DFT (PBEsol) gives K3NaMoWO8 (P3m1) (ε_[11-20] = +0.5%, uniaxial) an energy relative to the unstrained cell of 0.060 meV/atom and a uniaxial stress, positive in tension of 0.215 GPa.
DFT-LDA predicts that CsKZrF6 (P312) (-4.5% (10-10) biaxial strain) has an energy relative to the unstrained cell of 5.510 meV/atom and a mean in-plane stress, positive in tension of -0.950 GPa.
PET-OMat-S (machine-learned potential) predicts that rock salt PbSe (+5.4% [001]/[110] shear strain) has an energy relative to the unstrained cell of 3.572 meV/atom and a shear stress of 0.725 GPa.
SevenNet-0 (machine-learned potential) predicts that tetragonal PbTiO3 (ε_[100] = -3.6%, uniaxial) has an energy relative to the unstrained cell of 6.041 meV/atom and a uniaxial stress, positive in tension of -3.638 GPa.